Task: estimate the HSE06 result for Ca2Mn2N in P4/mmm (+1% biaxial strain in the (001) plane).
Answer: calculated band gap 0.00 eV

Task: estimate the PET-MAD-S 1.6 (machine-learned potential) result for Ag2Mg in Immm, No. 71 (-2.25% [001] uniaxial strain).
Answer: lowest optical phonon at the zone centre (negative if imaginary) 103.5 cm⁻¹

Q: What does GFN1-xTB (tight binding) give for ZrWS3Se in P3m1, No. 156 (remark: doubtful: it relaxed to a cell whose proportions differ from the given one's by over 8%)?
A: The volume is 19.6 Å³/atom.

Task: estimate the rSCAN result for SnBiAu2 in P-6m2, No. 187.
Answer: volume 24.7 Å³/atom

Q: What does MACE-MPA-0 (machine-learned potential) give for HfAl2CaO6 in Imm2, No. 44?
A: The volume is 10.2 Å³/atom.

Task: estimate the PBEsol+D3 result for AlCaLiP2 in Pmmm, No. 47 (biaxially strained by -2.25% in the (001) plane, cell otherwise fixed).
Answer: density of states within about 0.2 eV of the Fermi level 0.493 states/eV per atom

Q: What does SevenNet-l3i5+D3(BJ) (machine-learned potential) give for AgLaOS in P3m1, No. 156 (remark: without LO-TO splitting)?
A: The top optical phonon is 277 cm-1.

Q: What does PET-OMat-S (machine-learned potential) give for PtMgAs2 in R3m, No. 160?
A: The lowest optical phonon at the zone centre (negative if imaginary) is 25.98 cm⁻¹.